{"formula": "Pt(111) with a terrace F coverage of 0.9 nm⁻²", "case": "etch step *Pt + *F → PtF(g) (the Pt is an adatom, and takes F from the terrace), in-plane supercell area: 1.07 nm2", "xc": "RPBE//r2SCAN+rVV10", "remark": "not checked against measurements; its electronic state is in doubt; the open-shell product is less sure", "reaction energy of the product desorption step [eV]": 3.81}
{"formula": "Si dangling bond (backed by three O) with added SH near the interface of SiO2 on the polar faces of 4H-SiC", "case": "depth 4.6 Å from interface 1 into amorphous SiO2, 4H-SiC Si face (0001)", "xc": "HISS", "remark": "one site in one model; shallow levels aren't counted; a lower structure may be missing", "stable charge state across the 4H-SiC band gap [e]": 0.00}
{"formula": "the reaction RuCl2(CO)3* + Al* → RuCl(CO)3* + AlCl* on Ru(0001)", "xc": "r2SCAN+rVV10//rev-vdW-DF2", "remark": "this method puts whole depositions too far uphill", "energy change of the surface reaction, each species adsorbed on its own [eV]": -1.11}
{"formula": "interstitial O near the interface of amorphous Al2O3 on amorphous InGaZnO4", "case": "1.5 Å into the amorphous InGaZnO4 from interface 1, bonded to 1 O at charge +2, bonded to 1 Al + 1 Ga at charge -2", "xc": "HSE06", "remark": "one site in one model; its depth differs with its charge; this method missed its lab check", "isotropic HFCC (17O) of the atom with the largest spin population, charge state -1 [MHz]": -123.5}
{"formula": "β-phase Si3N4(0001) surface carrying 6.0 fluorine atoms and 6.0 NH groups per nm² on which 1.3 nitrogen atoms per nm² have then been exchanged for 3 F apiece", "case": "reaction N(surface) + 3/2 F2(g) → 3 F(surface) + 1/2 N2(g), in-plane supercell area: 1.50 nm2", "xc": "rev-vdW-DF2//r2SCAN+rVV10", "remark": "not checked against measurements; a rebuilt layer, which a real surface needn't reach", "mean ΔE_rxn from zero up to this coverage [eV]": -9.35}
{"formula": "orthorhombic (oIII, Pca2_1) HfO2 with 6.25% of its oxygen sites left vacant without charge compensation", "case": "zero external stress, Hf32O60 periodic cell, one domain, index 1 for the long axis and 3 for the polar axis, pointing along P relative to fluorite", "xc": "HSE06", "remark": "not checked against measurements", "piezoelectric tensor component e33 [C m⁻²]": -1.70, "piezoelectric tensor component e31 [C m⁻²]": -1.52, "piezoelectric tensor component e32 [C m⁻²]": -1.33, "piezoelectric tensor component e15 [C m⁻²]": -0.19, "piezoelectric tensor component e24 [C m⁻²]": 0.60}
{"formula": "gaseous RuO2I", "case": "name: iododioxoruthenium", "xc": "ωB97M-V//ωB97X-D3(BJ)", "remark": "not checked against measurements", "vertical ionization potential [eV]": 9.86, "adiabatic electron affinity [eV]": 3.61}
{"formula": "F outdiffusion at Mo(321) (stepped surface)", "case": "absorbed F (up to 2.15 Å deep) to adsorbed, each in its lowest-energy site, 1.8 atoms/nm²", "xc": "r2SCAN+rVV10 on rescaled rev-vdW-DF2 geometries", "remark": "not checked against measurements; a host atom moved far off its site", "overall activation barrier Ea (not ZPE-corrected) [eV]": 0.32}
{"formula": "AlHI adsorbed on Al-terminated Al3Ti(110)", "xc": "optB88-vdW//rev-vdW-DF2", "remark": "the same calculation in rev-vdW-DF2 missed its lab check", "formation energy using bulk aluminum and the gas-phase HI molecule as references [eV]": -2.02}
{"formula": "Al(C2H5)2I* → Al(C2H5)I* + C2H5* on Al-terminated θ-CuAl2(001)", "xc": "r2SCAN+rVV10//rev-vdW-DF2", "remark": "this method puts whole depositions too far uphill", "energy change of the surface reaction, each species adsorbed on its own [eV]": -0.07}
{"formula": "H interstitial in an amorphous Ga-Zn mixed oxide (Ga:Zn = 5:1 by moles of metal)", "case": "174-atom cell, configuration 2", "xc": "HSE06 + transition-state theory with r2SCAN prefactors", "remark": "a learned potential made the glass; the activation energy is too high, to judge by measurements", "log10 D (cm²/s) at 100 °C, EF at the CBM, with trapping in charge state -1": -15.7, "log10 D (cm²/s) at 200 °C, EF at the CBM, with trapping in charge state -1": -12.8, "log10 D (cm²/s) at 300 °C, EF at the CBM, with trapping in charge state -1": -10.9, "log10 D (cm²/s) at 400 °C, EF at the CBM, with trapping in charge state -1": -9.6}
{"formula": "the gas-phase reaction B(NMe2)(OiPr)2 → B(NMe2)(OiPr) + OiPr", "xc": "PBE0-D3(BJ)", "r(B-O), leaving ligand, reactant geometry [angstrom]": 1.380, "overall Wiberg-Mayer bond order between the leaving ligand and the rest of the complex": 1.03, "relaxed bond stiffness (inverse compliance) of the bond being cleaved [N/m]": 535, "Bader fragment charge of the leaving ligand before dissociation [e]": -0.81, "electronic dissociation energy to frozen fragments [kJ/mol]": 544}